At the HSE06 on r2SCAN geometries level, an O atom (bonded to 2 In and 1 Ga at 1.79 to 2.17 Å) in amorphous In-Ga-Zn oxide (In:Ga:Zn = 10:1:1) (defect-free, quenched sample 2) (remark: such values missed their lab check; a learned potential made the glass) shows a ¹⁷O QCC (C_Q) of 5.77 MHz.
At the r2SCAN level, the Sn–vacancy pair moving on the In sublattice in bixbyite In$_{2}$O$_{3}$ in Ia$\bar{3}$ (path: the lowest for long-range travel, charge -2) (remark: a rival form or path lies close; not checked against measurements) shows an activation energy for migration under hydrostatic strain, volume change -1.5% of 2.782 eV, an activation energy for migration under hydrostatic strain, volume change +1.5% of 2.740 eV, an E$_{m}$ at -2% biaxial (001) in-plane strain, most favourable orientation of 2.592 eV, an E$_{m}$ at +2% biaxial (001) in-plane strain, most favourable orientation of 2.535 eV, a minimum hopping barrier among orientations at ε = -1% under uniaxial stress σ ∥ [110] of 2.727 eV and a minimum hopping barrier among orientations at ε = +1% under uniaxial stress σ ∥ [110] of 2.753 eV.
At the PBEsol level, the band of the C-H stretch of CH bonded to two C and Hf (5 modes per cell) at the reacting site after the step O-H* + HfCp(NMe2)3 → O-Hf(C5H5)(NMe2)2* + HNMe2 on SiO$_{2}$(101) (α-cristobalite, 4.9 single silanols/nm²) (in-plane cell area of 1.6 nm²) (remark: not checked against measurements; the product may have lower forms; rough, from few k-points) shows an integrated IR absorption intensity per cell, summed over both in-plane polarisations of 21 km/mol.
At the rev-vdW-DF2 on r2SCAN+rVV10 geometries level, Cr/1H-WS$_{2}$ monolayer with one upper-face S monovacancy (one Cr atom, no substrate) (remark: the same calculation in r2SCAN+rVV10 missed its lab check) shows an adsorption energy at the most stable site, relative to the isolated atom (positive = bound) of 2.70 eV, a transition-state energy for penetration relative to the free atom of 1.04 eV, a lowest-energy-site energy with respect to an adatom on the pristine monolayer of -1.63 eV and a transition-state energy for passing through the sheet, relative to an adatom on the pristine sheet of 2.11 eV.
According to HSE06, interstitial H in amorphous In-Ga-Zn oxide (In:Ga:Zn = 1:3:6) (mean over 6 sites with 1 Ga + 1 Zn around the hydroxyl's O) (remark: a learned potential made the glass; not checked against measurements) has a minimum activation energy for a single proton jump to another O, charge state +1 of 0.83 eV.
At the LDA on r2SCAN+rVV10 geometries level, a freestanding (111)-oriented film of cubic HfO$_{2}$ (P$\bar{4}$3m, 5 cation layers thick) (at +1.5% biaxial strain, bare, held to its symmetry) (remark: not checked against measurements) shows an energy of the equally strained parent crystal relative to the unstrained bulk monoclinic (P21/c) phase of 153.8 meV per cation.
At the rev-vdW-DF2 level, a 5-layer stack of BN in Ab Bc Cb Ac Ca stacking (bottom-up stacking notation, uppercase anions) (remark: not checked against measurements) shows a mean on-site electrostatic potential of layer 2 with respect to that of layer 1 (layers labeled from the bottom) of 160.9 mV, a mean on-site electrostatic potential of layer 3 with respect to that of layer 2 (layers labeled from the bottom) of 1.5 mV, a mean on-site electrostatic potential of layer 4 with respect to that of layer 3 (layers labeled from the bottom) of -137.7 mV and a mean on-site electrostatic potential of layer 5 with respect to that of layer 4 (layers labeled from the bottom) of -30.6 mV.
According to PBEsol + Landauer transport, F_i in bcc Mo at the asymmetric Σ75 GB (3 $\bar{4}$ 0)/(2 $\bar{1}$1 10), 52.2° (stability rank 2 (of 129 sites, from the most stable down) by ML interatomic potential, 0.67 solute atoms per nm² of area) (remark: the same calculation in r2SCAN missed its lab check on pure metals' clean boundaries) has a solute contribution to the specific grain boundary resistance of 0.036 fΩ m², a RA of 0.942 fΩ m², a mean electron reflection probability for incidence from the (3 $\bar{4}$ 0) grain of 53.7 %, a mean electron reflection probability for incidence from the (2 $\bar{1}$1 10) grain of 53.1 % and a Landauer conductance divided by cross-sectional area of 0.5666 ×10¹⁵ S/m².
According to PBE0-D3(BJ)//ωB97X-D3(BJ), the gas-phase dissociative electron attachment e⁻ + SiMe4 → SiMe3 + CH3⁻ (remark: not checked against measurements) has a 0 K thermochemical limit for the reaction of 3.86 eV.
According to LAK on r2SCAN geometries, an O atom (bonded to 1 In, 2 Ga and 1 Zn; 2.85 Å from the defect) at interstitial H (charge -1; as a hydroxyl; nearest metals Ga at 2.5 Å, Zn at 2.6 Å, Ga at 2.6 Å, In at 2.8 Å and Ga at 3.0 Å) in amorphous InGaZnO4 (cooled at 270 K/ps) (remark: such values missed their lab check; a learned potential made the glass; metals trap two of the electrons, and in HSE06 such forms are almost never as stable as charge +1; includes a lasting rearrangement of the glass) has a ¹⁷O QCC (C_Q) of 3.22 MHz.
At the r2SCAN+rVV10 on rescaled r2SCAN geometries level, H at an interstitial site in hexagonal AlCTa$_{2}$ in P6$_{3}$/mmc (additional low-energy H_i geometry, neighbours Ta ×3, Al ×3, C ×1, nearest perfect-lattice Ta site at 2.09 Å) (remark: not checked against measurements) shows a ΔE without ZPE vs. the lowest-energy r2SCAN site (H next to 3 Al and 2 Ta) of 0.00 eV.
According to PW6B95-D3(BJ)//ωB97X-D3(BJ), the AlH(CH$_{3}$)Cl···SiH$_{2}$ClCH$_{3}$ product complex formed by gas-phase ligand exchange between AlH(CH$_{3}$)$_{2}$ and SiH$_{2}$Cl$_{2}$ (spin singlet) (remark: not checked against measurements) has a H − H(separated reactants) at 298 K of -125.8 kJ/mol.
According to r2SCAN with HSE06 band edges, substitutional Cl in cubic diamond (C) (best-case growth conditions for incorporation, μ_Cl = -1.2 eV and μ_C = 0.12 eV with the elemental standard states as zero) (remark: an unsure finite-size correction; not checked against measurements) has a formation energy at the VBM for charge state +3 of 12.33 eV and a formation energy at the VBM for charge state +2 of 12.25 eV.
At the PBE0-D3(BJ)//ωB97X-D3(BJ) level, the gas-phase dissociative electron attachment e⁻ + ZrCl2(OMe)2 → ZrCl2(OMe) + OCH3⁻ (remark: not checked against measurements) shows a 0 K thermochemical limit for the reaction of 3.38 eV.
At the r2SCAN-D4//ωB97X-D3(BJ) level, gaseous Pd(CO)4 (name: tetracarbonylpalladium) (remark: not checked against measurements) shows an IP_vert of 9.17 eV, an adiabatic ionization energy of 8.47 eV, an adiabatic electron affinity (AEA) with the anion as a loose complex of fragments of 0.77 eV and a vertical photodetachment energy of the anion (loosely associated fragments) of 1.36 eV.
According to PBEsol, polar orthorhombic Hf$_{0.5}$Zr$_{0.5}$O$_{2}$ whose cation sites are 3.12% Al and 3.12% Y, with 1.56% of the O sites vacant to compensate (fully relaxed Hf$_{15}$Zr$_{15}$AlYO$_{63}$ supercell, one special quasi-random structure) has an ε$_{r}$^S (static, mean) of 24.4, a static k value along the long a-axis at fixed strain of 20.6, a static dielectric constant along b at fixed strain of 26.4 and a static k value along the polar c axis at fixed strain of 26.2.
At the r2SCAN + Boltzmann transport with a constant relaxation time level, cubic Ba$_{4}$Bi$_{3}$ in I$\bar{4}$3d (DFT-r2SCAN optimised crystal structure) (remark: this method missed its lab check on Hall coefficients for a constant mean free path; without dispersion, so weakly bound layers or chains may lie too far apart) shows a weak-field ordinary Hall coefficient at 295 K of 49.6 ×10⁻¹⁰ m³/C.
At the DD-PBE0 level, one H atom captured in an O vacancy in a-InGaZnO_x (In:Ga:Zn = 2:3:1) (remark: a learned potential made the glass; not checked against measurements; in r2SCAN it would probably ionise first at some sites) shows a σ(E$_{m}$,min) over sites, metal-bound H → OH, q = +1 of 0.35 eV and a standard deviation of the minimum single-jump activation energy across sites (H hopping among metals, charge +1) of 0.61 eV.
According to r2SCAN+rVV10, polar o-Hf$_{0.5}$Zr$_{0.5}$O$_{2}$ with 6.25% of the cations replaced by Ti (uniform switching through the tetragonal structure, (001) film, ε$_{biax}$ = +3%, one quasirandom Hf$_{15}$Zr$_{15}$Ti$_{2}$O$_{64}$ cell) (remark: not checked against measurements; the tetragonal structure is no minimum here, so the path may pass by others) has a ΔE(reversed − initial), same dopant site occupancy of 3.1 meV per formula unit and a P$_{s}$ = ΔP/2 along the c axis of 37.1 μC/cm2.
At the r2SCAN on HSE06 geometries level, a complex of substitutional Sn and Fe at an interstitial site in diamond cubic Si in Fd$\bar{3}$m (charge +1, spin 3/2, about C2v symmetry, nucleus: Si with 4 Si at 2.35 to 2.39 Å and 1 Fe at 2.79 Å, 2.79 Å from the atom with the most spin) shows a Voronoi spin population of the atom of -0.021 electrons.
According to HSE06, V_N near the interfaces of Si$_{3}$N$_{4}$ on polar-terminated Al$_{0.25}$Ga$_{0.75}$N (3.4 Å into the amorphous Si3N4 from interface 1, the metal face, (0001), of Al0.25Ga0.75N against Si3N4, at a site bonded to 3 Si) (remark: one site in one model) has a total spin magnetization in charge state -1 of 0.00 μ_B and a minimum Si–Si distance across the vacancy (q = -1) of 2.32 Å.
According to RPBE//rev-vdW-DF2, atomic F coadsorbed with 23.8 preadsorbed B atoms per nm² on Rh(111) (in-plane cell area 1.01 nm²) (remark: the same calculation in rev-vdW-DF2 missed its lab check on clean surfaces; the surface itself rearranges; the layer has a lower arrangement that the search missed) has an adsorbate binding energy (negative = attractive) of -5.72 eV and a coverage-induced change in adsorption energy from the clean surface (positive if weaker) of -2.49 eV.
According to r2SCAN-D4/SMD//B3LYP-D4, the aqueous oxidation of the Si-C bond of Si(OH)3-CH2SiH3 (a cluster model of SiC or SiCO) by H2SO5 (3 extra explicit H2O, preassociated etchant at 1 mol/L, multistep oxidation) (remark: this method missed its lab check) has a Gibbs free energy of activation ΔG‡ at 25 °C for the greatest climb from the reactants or any previously reached minimum of 90.1 kJ/mol and a log10 of the Eyring rate constant per bond (s⁻¹) at 25 °C and 1 M preassociated etchant of -3.0.
At the ωB97M-V/C-PCM//B3LYP-D4 level, the aqueous cleavage of the Sn-O bond of Sn(OH)3-OIn(OH)2(H2O) (a cluster model of an oxide of In, Ga, Zn or Sn, such as IGZO or ITO) by H3PO4 (3 further explicit waters, etchant at 1 mol/L, a path on which the metal first binds the new group) (remark: this method missed its lab check; the metal has fewer neighbors than in many solids, so may react far more easily than its film; the metal may hold too few waters; ωB97M-V's barriers on metals are below measured ones; forms with a further bridge, which can be much lower, were left out) shows a Gibbs free energy of activation ΔG‡ at 25 °C for the greatest climb from the reactants or any previously reached minimum of 67.1 kJ/mol and a log10 of the Eyring rate constant per bond (s⁻¹) at 25 °C and 1 M etchant of 1.0.
According to HSE06 ΔSCF on r2SCAN geometries, a missing N atom in w-AlN (charge +1, atom: N with 4 Al at 1.86 to 1.92 Å, 3.1 Å from the defect) (remark: such values missed their lab check) has a change in nitrogen 1s binding energy from its perfect-crystal value of 0.58 eV.
At the r2SCAN+rVV10 level, an N atom (in C10H31N5Ta, which has no bond to the surface; bonded to H, 2 C and Ta) of reacted Ta(NMe2)5 (turned into C10H31N5Ta (with H from the slab, with no bond to the surface)) on Ru(0001) surface with a monolayer of hydrogen adsorbed at fcc hollow sites (adsorption density 0.99 nm⁻²) (remark: other products may be lower) shows a d(N–H) of 1.03 Å, a d(N–C) of 1.48 Å, a d(N–Ta) of 2.40 Å and a perpendicular height above the outermost heavy atom of the adsorbate-free substrate of 3.7 Å.
At the transition-state theory on r2SCAN+rVV10 level, the reaction Ca-O + H2O → Ca-OH + H-O of one molecule with one Ca-O bond in CaMgSi$_{2}$O$_{6}$ (amorphous) (for one 2.27 Å Ca–O linkage taken as typical, its attacked Ca having 6 bonds to O and its outgoing O having 1 to Si and 2 to Ca, at 117° and 135° to the linkage) (remark: not checked against measurements; a learned potential made the glass; other bonds change too; the search is unsure in glasses with a metal; the attacked bond doesn't fully break; no tunnelling or back reaction) shows a log10 per-bond rate (s⁻¹, equilibrated with 1 bar of gas, 400 °C) of -4.5 and a log10 per-bond rate (s⁻¹, equilibrated with 1 bar of gas, 900 °C) of -0.2.
According to rev-vdW-DF2, the reaction Ti(Cp)* → Ti(cyclo[CCHCHCHCH])* + H* on Al-terminated γ-TiAl(110) (remark: this method missed its lab check) has an energy barrier for the surface reaction from the adsorbed initial state of 1.67 eV.
At the r2SCAN + Boltzmann transport with a constant mean free path level, tetragonal BaPtSn$_{3}$ in I4mm (DFT-r2SCAN optimised crystal structure) (remark: not checked against measurements) shows a three-axis average of the transverse orbital MR at a field-mean free path product of 100 T nm of 2.0 %, a three-axis average of the transverse orbital MR at a field-mean free path product of 1000 T nm of 50 %, a three-axis-averaged longitudinal orbital magnetoresistance at Bλ = 100 T·nm of 1.0 % and a three-axis-averaged longitudinal orbital magnetoresistance at Bλ = 1000 T·nm of 17 %.
At the ωB97M-V/SMD//B3LYP-D4 level, the intermediate in the aqueous cleavage of the Si-F bond of SiH(SiH3)2-F (a cluster model of silicon after a halogen's etch) by water (3 further explicit waters, in pure water, associative path; at this point: adduct) shows a Si-F Wiberg bond order (bond to the leaving group) of 0.41, an intrinsic atomic orbital partial charge on the central silicon atom of 0.77 e, a charge of the departing F atom in the intrinsic atomic orbital basis of -0.69 e and a WBI(Si–O, new bond) of 0.42.
According to a collision-limit estimate on r2SCAN-D4//PBE0-D3(BJ), the gas-phase reaction [InMe2(NEtMe)]2 → 2 InMe2(NEtMe) (remark: not checked against measurements) has an upper bound on log10(k∞/s⁻¹) at 200 °C of -0.6, an upper bound on log10(k∞/s⁻¹) at 300 °C of 3.1 and an upper bound on log10(k∞/s⁻¹) at 400 °C of 5.7.
At the PBE0-D3(BJ)//ωB97X-D3(BJ) level, the gas-phase electron-impact dissociative ionization e + AsH(CF$_{3}$) → AsH⁺ + CF$_{3}$ + 2e (remark: not checked against measurements) shows a 0 K thermochemical limit for the reaction of 12.07 eV.